When the aqueous cleavage of the Ti-N bond of Ti(NH2)3-NHTi(NH2)3 (a cluster model of a nitrogen-rich nitride of Ti) by HO2⁻ (keeping its O-O bond) (+3 explicit H₂O, c(etchant) = 1 mol/L, metal first coordinates the entering group, alternative to the most favorable path found) is calculated with LC-ωPBE-D3(BJ)/SMD//B3LYP-D4 (remark: this method missed its lab check; the metal has fewer neighbors than in many solids, so may react far more easily than its film; the metal may hold too few waters; ωB97M-V's barriers on metals are below measured ones; forms with a further bridge, which can be much lower, were left out), the Gibbs energy barrier at 25 °C (largest rise from the reactants or any minimum reached first) is 45.8 kJ/mol. When the reaction 1/2 Br2(g) → Br(surface) on Ru(10-10) surface carrying 8.7 adsorbed bromine atoms per nm², with no termination before adsorption (surface unit cell of 0.92 nm²) is calculated with rev-vdW-DF2//r2SCAN+rVV10 (remark: r2SCAN+rVV10 missed its lab check; r2SCAN+rVV10's magnetism here may be an artefact), the mean reaction energy (from zero up to this coverage) is -2.16 eV and the mean reaction energy (from 6.5 per nm² up to this coverage) is -1.70 eV. We ran r2SCAN ΔSCF on HSE06 geometries on an O atom (bonded to 1 Al at 1.81 Å and 2 Hf at 2.16 to 2.33 Å; bonded to the added Al; 1.9 Å into the monoclinic HfO2 from the interface) at an O vacancy with 2 Al in place of 2 Hf beside it (charge 0; 1.3 Å into the monoclinic HfO2 from the interface) in a stack of m-HfO2(001)/a-SiO2 heterostructure (remark: atoms' shifts narrowly missed their lab check; one small model of the interface) and found that its core-level O 1s binding-energy shift (relative to the same atom without the defect) is -0.07 eV. We ran DD-PBE0 on Cl-doped amorphous In-Ga-O (one Cl_O, In:Ga = 1:2) (at an O site originally bonded to Ga at 1.79 Å, Ga at 1.83 Å) (remark: a learned potential made the glass; not checked against measurements; one site in one model) and found that its Fermi level, counted upwards from the conduction band minimum, at which the ion takes two electrons and parts into a neutral O vacancy and a distant ion (charge +1) is -0.61 eV. We ran r²SCAN on an O atom (bonded to 2 In and 1 Zn; 2.90 Å from the defect) at an O vacancy holding one H (charge -1; as H on metal; the missing O was bonded to 4 In; nearest metals In at 1.7 Å, In at 1.8 Å, In at 2.2 Å, In at 2.4 Å and Zn at 3.2 Å) in amorphous InGaZnO_x (In/Ga/Zn molar ratio 5/1/3) (remark: such values missed their lab check; a learned potential made the glass; it may ionize in a larger cell; metals trap two of the electrons, and in HSE06 such forms are almost never as stable as charge +1; the sign means little, as η is near 1) and found that its quadrupole coupling C_Q of ¹⁷O is 4.48 MHz and its field-gradient asymmetry η is 0.93. We ran LAK on r2SCAN geometries on a Zn atom (neighbours O at 1.95, 1.97 and 1.98 Å; H at 1.66 Å; nearest metal Zn at 2.92 Å; 1.66 Å from the defect) at an O vacancy with one H 2.6 Å away (charge +1; as H on metal; the missing O was bonded to 1 In and 3 Zn; the metals nearest to the vacant site are Zn at 2.4 Å, Zn at 2.6 Å, Zn at 2.7 Å, In at 2.9 Å and Zn at 3.1 Å) in amorphous In-Zn-O with In:Zn = 1:5 (remark: such values missed their lab check; a learned potential made the glass; includes a lasting rearrangement of the glass) and found that its quadrupole coupling C_Q of ⁶⁷Zn is 13.4 MHz and its field-gradient asymmetry η is 0.81. When the gas-phase dissociative electron attachment e⁻ + VCl3(OSiMe3) → VCl2(OSiMe3)⁻ + Cl is calculated with B2GP-PLYP-D3(BJ)//ωB97X-D3(BJ) (remark: not checked against measurements), the thermochemical threshold energy at 0 K is 1.25 eV. We ran r2SCAN molecular dynamics on one impact of a neutral 5 eV F atom on TiN(100) surface without adsorbates (normal impact, 0.1 Å off the highest Ti site, straight-line path 0.10 Å from an Ti 0.2 Å beneath the top and 0.10 Å from an N 2.2 Å beneath the top, slab temperature 0 K, depth zero at the host's top atom, positive beneath and negative above it) (remark: the total energy wasn't well conserved; one trajectory, not a mean) and found that its gain in potential energy (at 77.3 fs) is 1.91 eV and its gain in potential energy (at 119.4 fs) is 2.12 eV.